Calculated properties

crystal; case; theory; remark; O 1s binding energy shift without final-state effects, relative to the O average in the defect-free film [eV]; initial-state O 1s core-level binding energy shift relative to the same atom in the defect-free structure [eV]
a-GaZnO (Ga:Zn = 1:2); "O atom (bonded to 1 Ga and 2 Zn; 3.36 Å from the defect) at an O vacancy (charge +2; the missing O was bonded to 3 Zn; nearest metals Zn at 2.1 Å, Zn at 2.7 Å, Zn at 2.7 Å, Ga at 3.2 Å and Zn at 3.3 Å)"; r2SCAN; "not checked against measurements; a learned potential made the glass; includes a lasting rearrangement of the glass; without the cell's charged background, about 0.2 eV higher per unit of positive charge; with the core hole its sign may differ"; -0.27; 0.28
a-InZnO (In:Zn = 5:1); "O atom (bonded to 4 In; 3.56 Å from the defect) at an O vacancy holding two H (charge +2; as one H on metal and a hydroxyl; the missing O was bonded to 3 In; nearest metals In at 1.9 Å, In at 2.2 Å, In at 2.7 Å, In at 3.1 Å and In at 3.3 Å)"; r2SCAN; "not checked against measurements; a learned potential made the glass; without the cell's charged background, about 0.2 eV higher per unit of positive charge; with the core hole its sign may differ"; 0.14; -0.02
a-InGaO (In:Ga = 1:2); "O atom (bonded to 3 In; 3.41 Å from the defect) at an O vacancy (charge +2; the missing O was bonded to 2 Ga; nearest metals Ga at 2.2 Å, Ga at 2.7 Å, Ga at 2.9 Å, In at 3.4 Å and In at 3.5 Å)"; r2SCAN; "not checked against measurements; a learned potential made the glass; without the cell's charged background, about 0.2 eV higher per unit of positive charge; with the core hole its sign may differ"; -0.39; 0.04
amorphous In-Ga oxide (In:Ga = 2:1); "O atom (bonded to 3 In and 1 Ga; 3.84 Å from the defect) at an O vacancy holding two H (charge 0; as two H on metals; the missing O was bonded to 2 In and 2 Ga; nearest metals In at 1.9 Å, Ga at 2.1 Å, In at 2.1 Å, Ga at 2.9 Å and Ga at 3.4 Å)"; r2SCAN; "not checked against measurements; a learned potential made the glass; includes a lasting rearrangement of the glass; with the core hole its sign may differ"; -0.34; -0.19
a-InZnO (In:Zn = 1:1); "O atom (bonded to 2 In and 1 Zn; 3.00 Å from the defect) at interstitial H (charge -1; as H on metal; nearest metals In at 1.8 Å, In at 2.7 Å, Zn at 2.9 Å, In at 2.9 Å and Zn at 3.5 Å)"; r2SCAN; "not checked against measurements; a learned potential made the glass; the structure isn't a minimum in HSE06; usually not the lowest form at this charge; without the cell's charged background, about 0.2 eV higher per unit of positive charge; with the core hole its sign may differ"; -0.25; 0.05
In-Ga-Zn oxide (amorphous, 2:3:1 metal atomic ratio); "O atom (bonded to 1 In and 2 Ga; 3.23 Å from the defect) at interstitial H (charge +1; as a hydroxyl; nearest metals Ga at 2.3 Å, Ga at 2.6 Å, In at 2.6 Å, In at 3.0 Å and Ga at 3.0 Å)"; r2SCAN; "not checked against measurements; a learned potential made the glass; without the cell's charged background, about 0.2 eV higher per unit of positive charge; with the core hole its sign may differ"; -0.01; 0.04
amorphous Ga-Zn oxide (Ga:Zn = 2:1); "O atom (bonded to 1 Ga and 2 Zn; 3.79 Å from the defect) at an O vacancy holding two H (charge 0; as two H on metals; the missing O was bonded to 3 Ga; nearest metals Ga at 1.8 Å, Ga at 2.1 Å, Ga at 2.2 Å, Zn at 3.4 Å and Ga at 3.5 Å)"; r2SCAN; "not checked against measurements; a learned potential made the glass; with the core hole its sign may differ"; -0.37; 0.06
In-Ga-Zn oxide (amorphous, 2:1:2 metal atomic ratio); "O atom (bonded to 2 In and 1 Zn; 2.76 Å from the defect) at an O vacancy with one H 2.1 Å away (charge -1; as H on metal; the missing O was bonded to 3 In and 1 Zn; the metals nearest to the vacant site are Zn at 1.7 Å, In at 1.7 Å, In at 2.1 Å, In at 2.6 Å and Zn at 3.6 Å)"; r2SCAN; "not checked against measurements; a learned potential made the glass; it may ionize in a larger cell; metals trap two of the electrons, and in HSE06 such forms are almost never as stable as charge +1; without the cell's charged background, about 0.2 eV higher per unit of positive charge; with the core hole its sign may differ"; -0.46; -0.30
amorphous In-Zn oxide (In:Zn = 1:5); "O atom (bonded to 2 In and 2 Zn; 2.95 Å from the defect) at an O vacancy holding one H (charge +1; as H on metal; the missing O was bonded to 2 In and 2 Zn; nearest metals Zn at 2.0 Å, Zn at 2.0 Å, In at 2.2 Å, In at 2.9 Å and Zn at 3.2 Å)"; r2SCAN; "not checked against measurements; a learned potential made the glass; without the cell's charged background, about 0.2 eV higher per unit of positive charge; with the core hole its sign may differ"; 0.16; 0.20
amorphous In-Ga-Zn oxide (In:Ga:Zn = 3:1:1); "O atom (bonded to 1 In, 1 Ga and 1 Zn; 3.93 Å from the defect) at interstitial H (charge -1; as a hydroxyl; nearest metals Ga at 2.4 Å, Zn at 2.5 Å, In at 2.6 Å, In at 2.8 Å and In at 2.9 Å)"; r2SCAN; "not checked against measurements; a learned potential made the glass; it may ionize in a larger cell; metals trap two of the electrons, and in HSE06 such forms are almost never as stable as charge +1; includes a lasting rearrangement of the glass; without the cell's charged background, about 0.2 eV higher per unit of positive charge; with the core hole its sign may differ"; -0.11; 0.10
amorphous In-Zn oxide (In:Zn = 1:3); "O atom (of a hydroxyl; neighbours Zn at 2.04 Å (which has 4 O), Zn at 2.05 Å (4 O), In at 2.21 Å (6 O); H at 1.005 Å; 1.01 Å from the defect) at interstitial H (charge +1; as a hydroxyl; nearest metals Zn at 2.3 Å, Zn at 2.4 Å, In at 2.7 Å, Zn at 2.9 Å and Zn at 3.2 Å)"; r2SCAN; "not checked against measurements; a learned potential made the glass; includes a lasting rearrangement of the glass; without the cell's charged background, about 0.2 eV higher per unit of positive charge; with the core hole its sign may differ"; 0.63; 0.57
amorphous-phase Ga₂O₃; "O atom (bonded to 3 Ga; 2.86 Å from the defect) at an O vacancy with one H 2.3 Å away (charge -1; as H on metal; the missing O was bonded to 3 Ga; the metals nearest to the vacant site are Ga at 1.0 Å, Ga at 1.7 Å, Ga at 3.0 Å, Ga at 3.5 Å and Ga at 3.6 Å)"; r2SCAN; "not checked against measurements; a learned potential made the glass; metals trap two of the electrons; includes a lasting rearrangement of the glass; without the cell's charged background, about 0.2 eV higher per unit of positive charge; with the core hole its sign may differ"; -0.25; 0.29